Calculated properties

[LAK] N4 Nb2 Ta1 V1 [P3m1, #156], P3m1 ordered phase, 14% dissimilar pairs (remark: doubtful: it includes the strain energy of another functional's geometry): relative energy vs. the P3m1 ordering with 9% heteroatomic pairs = 0.286 meV atom⁻¹